{"formula": "Cr1 Ni1 V2", "sg": "P4/mmm", "xc": "r2SCAN", "wavelength at the reflectance minimum [nm]": 600, "dip reflectance [%]": 51}